Calculated properties

cerium substituted on the hafnium site at the 180° domain wall on (010) in ferroelectric Pca2_1 Hf<sub>0.5</sub>Zr<sub>0.5</sub>O<sub>2</sub>, with the tetragonal pattern kept and the polar layers in register, cations ordered in planes that alternate along c, charge 0, defect at (0, 0, 0) of the non-polar parent's cell, one defect per 53 Å² of wall; r²SCAN+rVV10 (remark: not checked against measurements; the wall slides freely from some places); binding energy of the defect to the domain wall, positive for attraction 0.248 eV
low-density a-InGaZnO<sub>4</sub> (ρ = 4.75 g/cm³), O atom (bonded to 2 In, 1 Ga and 1 Zn; 3.08 Å from the defect) at an O vacancy holding one H (charge -1; as H on metal; the missing O was bonded to 3 In; nearest metals In at 1.7 Å, In at 1.7 Å, In at 2.2 Å, Zn at 3.1 Å and Zn at 3.3 Å); HSE06 on r²SCAN geometries (remark: such values missed their lab check; a learned potential made the glass; it may ionize in a larger cell; metals trap two of the electrons, and in HSE06 such forms are almost never as stable as charge +1; the sign means little, as η is near 1); NQCC C_Q for ¹⁷O -2.87 MHz
cubic Sc<sub>2</sub>O<sub>3</sub>, Mg-Zr pair (Mg<sub>Sc</sub>–Zr<sub>Sc</sub>), charge 0, on the Sc site with 6 O at 2.12 Å and the Sc site with 6 O at 2.08 to 2.16 Å, atom: Mg with 6 O at 2.09 to 2.17 Å, part of the defect; r²SCAN ΔSCF (remark: such values missed their lab check, which had only other elements; the frozen core may make Mg's shifts 10 to 20% too large); Mg 2p XPS chemical shift vs. Mg on the Sc site (q = -1) 0.32 eV; initial-state Mg 2p binding-energy shift with respect to the Mg_Sc defect with charge -1 0.31 eV; core-hole screening contribution to the Mg 2p binding-energy shift with respect to substitutional Mg_Sc with charge -1 0.01 eV
c-BN, Mg-Mg pair (Mg<sub>B</sub>–Mg<sub>B</sub>), charge -1, spin 1/2, about C2v symmetry, nucleus: N with 2 B at 1.46 Å and 2 Mg at 1.86 Å, with the most spin; PBEsol on HSE06 geometries (remark: the sign means little, as η is near 1); ¹⁴N nuclear quadrupole coupling constant -2.58 MHz
Zn<sub>2</sub>SnO<sub>4</sub> (P<sub>4122</sub>) with 25% Zr substitution for Sn (3.1×10²¹ cm⁻³), periodic array of neutral dopants, at the undoped r2SCAN lattice, no spin-orbit coupling; TASK on r²SCAN geometries (remark: not checked against measurements); host-core-aligned shift of the valence band maximum (VBM) with doping -0.026 eV; unfolded spectral weight of the valence band maximum 98 %; percentage contribution of zirconium to the valence band maximum (VBM) 0.2 %; CBM energy of the doped crystal relative to the pristine CBM, after alignment at the host cores 0.333 eV; spectral weight retained by the conduction band edge 88 %; Zr character at the bottom of the conduction band 1.2 %
(2×1)-reconstructed Ge(100) surface with each dimer atom capped by a single H, those unreacted Ge-H bonds that were held in place (3 per cell) around the step Ge-H* + Hf(NEtMe)4 → Ge-Hf(NEtMe)3* + HNEtMe, 1.3 nm² cell; finite-field PBEsol (remark: not checked against measurements; each bond is taken as a local mode); total IR absorption intensity of these bonds' stretches in the step's initial state (E-field along the surface normal) 77 km/mol
RuAl(110), terrace coverage 1.0 Br/nm², etch step *Ru + *Br → RuBr(g) (the Ru is an adatom, and takes Br from the terrace), 1.00 nm² cell; r²SCAN+rVV10 (remark: r2SCAN+rVV10's magnetism here may be an artefact); interatomic Ru-Br distance in the activated complex (bond made by the reaction) 2.83 angstrom; Ru-Br distance at the transition state, a bond that the reaction breaks, shorter of two 2.79 angstrom; Ru-Br distance at the transition state, a bond that the reaction breaks, longer of two 2.79 angstrom; lower bound for the TS imaginary mode (magnitude) 54 cm-1
product complex of the gas-phase abstraction Ru(C2H5)Cp(CO)2 + O → Ru(CH3CH)Cp(CO)2 + OH, triplet; ωB97X-D3(BJ); S<sub>rel</sub> (298 K, 1 bar, separated reactants as zero) -101.7 J/(mol K); Hirshfeld fragment charge (first reactant) 0.21 e; spin density summed over the first reactant's atoms 1.01
adsorbate-free monoclinic HfO<sub>2</sub>(-111), band of the antisymmetric Mo-Cl stretch of Cl bonded to Hf and Mo (mixed with the skeletal bend at Mo bonded to four Cl and two O; one mode per cell) at the reacting site after the step MoCl5 → MoCl4* + Cl*, 1.3 nm² cell; rev-vdW-DF2 (remark: not checked against measurements; the product may have lower forms; less sure, as it couples to atoms that were held); infrared band strength per cell for out-of-plane polarisation 0.2 km/mol
Fe segregated at the Σ3 (112)[1-10] symmetric tilt grain boundary in fcc Cu, one solute atom per 0.63 nm²; RPBE (remark: the same calculation in r2SCAN missed its lab check); minimum segregation energy over all sites, relative to a substitutional site in bulk Cu (negative if bound) 0.00 eV
orthorhombic Hf0.5Zr0.5O2(100) on amorphous SiO2, O atom (bonded to 1 Si at 1.70 Å, 1 Hf at 2.11 Å and 1 Zr at 2.24 Å; 2.4 Å from the defect's centre; 0.4 Å into the orthorhombic Hf0.5Zr0.5O2 from the interface) at an O vacancy with 2 La in place of Zr and Hf beside it (charge 0; 0.8 Å into the orthorhombic Hf0.5Zr0.5O2 from the interface) in a stack; r²SCAN ΔSCF on HSE06 geometries (remark: atoms' shifts narrowly missed their lab check; one small model of the interface; the alloy is an ordered stand-in); O 1s core-level shift relative to the same atom in the defect-free structure 0.40 eV
rs-GaN with 12.5 cation% Be and 12.5 cation% Si, stress-free, one quasi-random Ga36Be6Si6N48 cell; GGA-PBEsol (remark: not checked against measurements); lattice parameter a 4.169 angstrom
hexagonal GaN, As-Be pair (As<sub>N</sub>–Be<sub>Ga</sub>), charge 0, Cs symmetry, atom: the defect's Be, with 3 N and 1 As as neighbours; r²SCAN; on-site force constant along the stiffest axis (all other atoms fixed) 12.0 eV/Å²; on-site IFC (intermediate axis, other atoms fixed) 11.6 eV/Å²; minimum principal value of the onsite force-constant tensor Φ<sub>ii</sub> (all other atoms clamped) 10.8 eV/Å²
bare (0001)-oriented Ru, band of the antisymmetric deformation of CH3 bonded to Al (2 modes per cell) at the reacting site after the step AlMe3 → AlMe2* + Me*, 1.0 nm² cell; rev-vdW-DF2 (remark: such values missed their lab check in r2SCAN+rVV10; the product may have lower forms); intensity-weighted ⟨ν̃_harm⟩ 1392 cm-1
F/NH-terminated a-Si<sub>3</sub>N<sub>4</sub> (4.3 F/nm², 4.3 NH/nm²), etch step (*N)3SiF + H(g) → (*N)2SiHF + *N• (H• breaking the Si-N back bond, from the Si side), at a site with one Si that starts bonded to F at 1.58, N at 1.73, N at 1.77 and N at 1.80 Å, whose 1.80 Å bond breaks, 1.16 nm² cell; r²SCAN+rVV10 (remark: its edge-sharing tetrahedra may be unusually reactive; one patch of a glass that a learned potential made; one site of one small amorphous model; the surface is metastable, as it has a lower form); Δμ<sub>z</sub> per cell (surface with adsorbed products − initial surface, z pointing out of the surface) -0.04 e Å
monoclinic HfO2(001) on amorphous SiO2, Hf atom (bonded to 5 O at 1.94 to 2.35 Å; 1.9 Å from the defect's centre; 1.3 Å into the monoclinic HfO2 from the interface) at an O vacancy (charge -1; spin moment 1 μB; 2.5 Å into the monoclinic HfO2 from the interface) in a stack; HSE06 ΔSCF (remark: atoms' shifts narrowly missed their lab check; one small model of the interface; the mean of any spin-split line; the frozen core made Hf's shifts 21% too large in test molecules); Hf 4f core-level shift relative to the same atom in the defect-free structure -1.92 eV
amorphous phase of In-Ga-Zn-O with 3:2:1 cation stoichiometry, O atom (bonded to 1 In, 2 Ga and 1 Zn; 2.64 Å from the defect) at interstitial H (charge -1; as H on metal; nearest metals In at 1.8 Å, Ga at 1.9 Å, Ga at 2.3 Å, In at 2.6 Å and Ga at 3.7 Å); LAK on r²SCAN geometries (remark: such values missed their lab check; a learned potential made the glass; usually not the lowest form at this charge; includes a lasting rearrangement of the glass; the sign means little, as η is near 1); NQCC C_Q for ¹⁷O 3.00 MHz
aqueous-phase Si–N bond scission by F⁻/NH<sub>4</sub>⁺ in the SiN_x model cluster Si(NHSiH<sub>3</sub>)(OH)<sub>2</sub>-NHSiH<sub>3</sub>, 3 further explicit waters, etchant at 1 mol/L, its parts already together, associative path; r²SCAN-D4/SMD//B3LYP-D4 (remark: this method missed its lab check); ΔG(separated reactants → product complex) at 25 °C -15.3 kJ/mol
amorphous phase of In-Ga-Zn-O with 2:3:1 cation stoichiometry, In atom (bonded to 6 O at 2.10 to 2.30 Å), defect-free, quenched sample 8; r²SCAN with semicore states (remark: such values missed their lab check, which had only other elements; a learned potential made the glass); quadrupole coupling constant C_Q of ¹¹⁵In -157 MHz
AlN(10-10), with one NH2 on each top Al and one H on each top N, band of the rock of CH3 bonded to Si (mixed with the antisymmetric Si-C stretch of CH3 bonded to Si; the 3rd highest in wavenumber of 3 such; one mode per cell) at the reacting site after the step N-H* + SiMe3(NMe2) → N-SiMe3* + HNMe2, 0.9 nm² cell; GGA-PBEsol (remark: not checked against measurements; the product may have lower forms; rough, from few k-points); IR intensity per cell summed over both in-plane directions 2.2 km/mol
Ta<sub>2</sub>C (P-3m1), vacancy-mediated Sc diffusion, on Ta's site, paired with a vacancy of Ta; RPBE on r²SCAN geometries (remark: not checked against measurements; activation energies built on it missed their lab check); barrier to migration parallel to the (001) plane 3.53 eV; upper-bound activation energy for migration in three dimensions 6.02 eV; highest saddle-point energy for solute jumps, relative to the most stable solute–vacancy pair 3.25 eV
amorphous In2O3, In atom (bonded to 5 O at 2.08 to 2.23 Å), defect-free, quenched sample 7; LAK on r²SCAN geometries (remark: such values missed their lab check, which had only other elements; a learned potential made the glass); quadrupole coupling constant C_Q of ¹¹⁵In 274 MHz
SiHI* → SiI* + H* on Co/Si-terminated CoSi<sub>2</sub>(110); harmonic transition-state theory on optB88-vdW//rev-vdW-DF2 (remark: the same calculation in rev-vdW-DF2 missed its lab check on barriers); decadic logarithm of the forward rate coefficient in s⁻¹ at 200 °C 9.9; decadic logarithm of the forward rate coefficient in s⁻¹ at 300 °C 10.5; decadic logarithm of the forward rate coefficient in s⁻¹ at 400 °C 10.8; base-10 logarithm of the per-site reverse rate constant in s⁻¹ at 300 °C and unit coverages 8.2
a-GaZnO (Ga:Zn = 1:5), O atom (bonded to 1 Ga and 2 Zn; 3.78 Å from the defect) at an O vacancy with one H 2.5 Å away (charge -1; as H on metal; the missing O was bonded to 1 Ga and 3 Zn; the metals nearest to the vacant site are Ga at 1.6 Å, Zn at 1.6 Å, Zn at 1.7 Å, Zn at 2.5 Å and Ga at 3.2 Å); LAK on r²SCAN geometries (remark: such values missed their lab check; a learned potential made the glass; metals trap two of the electrons, and in HSE06 such forms are almost never as stable as charge +1); NQCC C_Q for ¹⁷O 4.85 MHz